DFT results

[HSE] TaRuSi in Pnma: DOS within ~0.4 eV of EF = 0.455 states/eV per atom
[HSE] Co₃Si₃Ge in Cm, #8: DOS within ~0.4 eV of EF = 0.410 states/eV per atom